Calculated properties

Hg4BeSe5 (space group I-4, tetragonal)
functional: DFT-HSE06
volume: 26.3 Å3/atom

VCr (space group Pm-3m, cubic), (1 1 0) surface, spin polarization neglected
functional: DFT-PBEsol
surface energy γ: 3.23 J m⁻²

Ti2MoPb (space group P4/mmm, tetragonal), (0 0 1) surface
functional: DFT-r2SCAN
work function φ: 4.40 eV

Zr2Cu2Si3 (space group Cmcm, orthorhombic)
functional: DFT-r2SCAN
ΔEf: -0.59 eV per atom

Bi2InSe4 (space group R-3m)
functional: r2SCAN+rVV10
ΔEf: -0.44 eV per atom

GaAlO3 (space group Pna21)
functional: r2SCAN+rVV10
density: 5.03 g cm⁻³
energy relative to competing phases: 28 meV per atom
E_coh per atom: 5.80 eV per atom

Cu3BSe4 (space group I-42m, tetragonal)
functional: r2SCAN+rVV10
ΔEf: -0.22 eV per atom

PbW2O8 (space group P2/c, monoclinic)
functional: an optimally tuned hybrid (PBE-based, with a spin-orbit correction)
calculated direct–fundamental bandgap difference (optimally tuned hybrid functional): 0.10 eV

LiSiB (space group F-43m, cubic)
functional: RPA on RPBE's orbitals, for r2SCAN+rVV10's lowest face
E_surf (RPA): 1.88 J m⁻²

AgCuIn2Te4 (space group I-42m)
functional: DFT-HSE06
calculated band gap: 0.72 eV

Ta4MoC4 (space group I4/m, tetragonal), (3 1 0) surface, slab: large
functional: RPBE
DFT-RPBE adsorption energy E_ads of H: -0.48 eV

Sc4SeS5 (space group C2/m)
functional: DFT-r2SCAN
volume: 22.2 Å3/atom